DFT results

Q: What does mBEEF give for the YGa₆(101) surface (P4/nbm, tetragonal) (11.6 Å thin film) (remark: doubtful: it includes the strain energy of another functional's geometry)?
A: The surface energy is 0.93 J/m².

Task: estimate the PBEsol result for the RhNi₂Te₆(101̄0) surface (P3̄1m, trigonal) (5.8 Å thin film).
Answer: surface energy 0.77 J/m²